DFT results

Mo3Al (Pm-3n, No. 223), freestanding [100]-oriented nanowire, 0.56 nm in diameter,, wire stoichiometry Al2Mo6, 8 atoms in the 1D unit cell, temperature 300 K, axial current flow by r2SCAN meta-GGA (remark: not checked against measurements; another spin state competes) -> ballistic conductance 3.65 G₀, ballistic conductance per cross-sectional area 1.15 ×10¹⁵ S/m², ratio to the bulk's ballistic conductance per area 2.01, ratio to the bulk's conductivity (at the same constant relaxation time) 2.64
Al3Hf (I4/mmm, No. 139), freestanding [100]-oriented nanowire, 0.62 nm in diameter,, Al3Ti-type (D022), 7 atoms per axial period, composition Al5Hf2, 300 K, transport along the wire by RPBE on rescaled r2SCAN geometries (remark: not checked against measurements; very sensitive to the Fermi level; run without spin, though it may be magnetic) -> ballistic conductance (Fermi level shifted by -0.2 eV) 1.15 G₀, ballistic conductance (Fermi level shifted by -0.1 eV) 1.16 G₀, ballistic conductance (Fermi level shifted by +0.1 eV) 4.03 G₀, ballistic conductance (Fermi level shifted by +0.2 eV) 3.72 G₀
Pt2Al3 (P-3m1, No. 164), freestanding [0001]-oriented nanowire, 0.97 nm in diameter,, wire stoichiometry Al14Pt10, 24 atoms in the 1D unit cell, temperature 300 K, axial current flow by r2SCAN meta-GGA (remark: not checked against measurements) -> ballistic conductance 4.70 G₀, ballistic conductance per cross-sectional area 0.495 ×10¹⁵ S/m², ratio to the bulk's ballistic conductance per area 1.54, ratio to the bulk's conductivity (at the same constant relaxation time) 1.06
titanium trialuminide (I4/mmm, No. 139), freestanding [110]-oriented nanowire, 0.86 nm in diameter,, Al3Ti-type (D022), 20 atoms per axial period, composition Al15Ti5, 300 K, transport along the wire by PBEsol on rescaled r2SCAN geometries (remark: not checked against measurements) -> ballistic conductance 3.51 G₀, ballistic conductance per cross-sectional area 0.472 ×10¹⁵ S/m², ratio to the bulk's ballistic conductance per area 0.963, ratio to the bulk's conductivity (at the same constant relaxation time) 0.431, share of the ballistic conductance in the majority spin channel 55 %
Al3Ir (P63/mmc), free-standing 0.56 nm diameter [10-10] nanowire, 12 atoms per repeat, as Al9Ir3, 300 K, current along the wire by PBEsol + non-self-consistent spin-orbit coupling on rescaled r2SCAN geometries (remark: not checked against measurements; partly reconstructed from the ideal cut) -> ballistic conductance (Fermi level shifted by -0.2 eV) 1.00 G₀, ballistic conductance (Fermi level shifted by -0.1 eV) 0.941 G₀, ballistic conductance (Fermi level shifted by +0.1 eV) 0.882 G₀, ballistic conductance (Fermi level shifted by +0.2 eV) 0.524 G₀
rhenium (P63/mmc, No. 194), freestanding [0001]-oriented nanowire, 1.25 nm in diameter,, periodic cell of 37 atoms, current parallel to the wire, at 300 K by PBEsol + non-self-consistent spin-orbit coupling on rescaled r2SCAN geometries (remark: not checked against measurements) -> ballistic conductance (Fermi level shifted by -0.2 eV) 9.84 G₀, ballistic conductance (Fermi level shifted by -0.1 eV) 10.3 G₀, ballistic conductance (Fermi level shifted by +0.1 eV) 8.88 G₀, ballistic conductance (Fermi level shifted by +0.2 eV) 8.50 G₀
titanium disilicide (Cmcm, No. 63), freestanding [100]-oriented nanowire, 0.78 nm in diameter,, wire stoichiometry Ti4Si8, 12 atoms in the 1D unit cell, temperature 300 K, axial current flow by r2SCAN meta-GGA (remark: not checked against measurements; magnetic here, unlike the bulk, perhaps spuriously) -> ballistic conductance 2.70 G₀, ballistic conductance per cross-sectional area 0.433 ×10¹⁵ S/m², ratio to the bulk's ballistic conductance per area 1.20, ratio to the bulk's conductivity (at the same constant relaxation time) 0.922, share of the ballistic conductance in the majority spin channel 42 %
Cu3Al (Pmmn, No. 59), freestanding [100]-oriented nanowire, 0.94 nm in diameter,, a shorter than b, 24 atoms per repeat, as Al6Cu18, 300 K, current along the wire by PBEsol on rescaled r2SCAN geometries (remark: not checked against measurements) -> ballistic conductance (Fermi level shifted by -0.2 eV) 6.96 G₀, ballistic conductance (Fermi level shifted by -0.1 eV) 8.67 G₀, ballistic conductance (Fermi level shifted by +0.1 eV) 8.30 G₀, ballistic conductance (Fermi level shifted by +0.2 eV) 8.53 G₀